crystal  system  method  remark  ²⁹Si A-tensor principal component of least magnitude [MHz]  middle principal silicon-29 HFC value by magnitude [MHz]  ²⁹Si A-tensor eigenvalue of greatest magnitude [MHz]
4H-silicon carbide  vacancy on the Si sublattice, 4H polytype, charge -2, spin 1, on the quasi-cubic site of Si, about Cs symmetry, nucleus: Si with 4 C at 1.82 to 1.91 Å, 3.68 Å from the atom with the most spin, mean of 4 alike  hybrid DFT (HSE06)  not fully relaxed; the isotropic part lacks core polarization  13.1  13.7  14.4